Calculated properties

According to HSE06, HfBa2STe2Se (space group Immm, #71) (ε_biax = +1.6% in the (010) plane, all other strains zero) has a computed energy gap of 0.91 eV.
At the PBEsol level, BiZnPbH (space group P3m1, #156) shows a computed energy gap of 0.00 eV.
According to r2SCAN+rVV10, BaB2F8 (space group P-3m1, #164) has a computed energy gap of 8.38 eV.
According to LDA, C5H3I2N (space group Fmm2, #42) (+0.75% strain applied along the [100] axis) has a computed energy gap of 3.27 eV.
According to HSE06, MgMn3Se2Te2 (space group P3m1) (on the lattice of MgZn3Se2Te2) has a computed energy gap of 1.60 eV.
At the HSE06 level, Sc6PSb5 (space group C2/m) (on the lattice of Sc6PAs5) shows a computed energy gap of 0.00 eV.
At the HISS level, CoZrHf2 (space group Cmc2_1, #36) shows a computed energy gap of 0.00 eV.
At the HSE06+D3(BJ) level, CaPS3 (space group R-3) shows a computed energy gap of 3.82 eV.
At the HSE06 level, Pd3CoZr2Ge3 (space group Amm2, #38) shows a computed energy gap of 0.00 eV.
At the HSE06+D3 level, C2H7N3S2 (space group P-1, #2) shows a computed energy gap of 2.62 eV.
According to MS1, HfZr2GeO8 (space group Cmmm) has a computed energy gap of 2.76 eV.
At the HSE06+D3(BJ) level, C10H4F3NO2S (space group P2_1/c, #14) shows a computed energy gap of 3.91 eV.
At the PBEsol level, In2SnS4 (space group Cmcm) shows a computed energy gap of 0.00 eV.
According to mBJ, Cs4BiAsO5 (space group Cm) has a computed energy gap of 3.66 eV.
According to HSE06, Pb4CdS5 (space group I4/mmm, #139) (+1% strain applied along the [100] axis) has a computed energy gap of 1.19 eV.
According to B3LYP, Zn2Hg4Se5Te (space group P3m1, #156) (remark: doubtful: the k-mesh, or the interpolation on it, may be too coarse) has a computed energy gap of 0.47 eV.
According to Hartree-Fock, InCuSc2O5 (space group P3m1, #156) (3 GPa) has a computed energy gap of 7.93 eV.
According to GW (G0W0@r2SCAN), PZT 50/50 (space group P4/mmm, #123) has a computed energy gap of 2.82 eV.
According to HSE06, carbon ditelluride (space group P4_2/mnm, #136) (2 GPa) has a computed energy gap of 0.42 eV.
At the HSE06 level, Ga2AlB2As5 (space group Cm) (Cm order with 50% unlike pairs) shows a computed energy gap of 1.21 eV.
At the LDA level, CoRuMo (space group P6_3/mmc, #194) shows a computed energy gap of 0.00 eV.
At the optB86b-vdW level, Cu4NiU (space group F-43m, #216) shows a computed energy gap of 0.18 eV.
In experiments on unstrained Cu2GeSe3 (tetragonal), the band gap is 0.79 eV (77 K, photoconductivity). According to PBEsol, copper germanium selenide (space group Cm, #8) (at the lattice parameters of Cu2GeS3) has a computed energy gap of 0.00 eV.
At the SOGGA11 level, Ga2Pd5Sr (space group Immm, #71) shows a computed energy gap of 0.00 eV.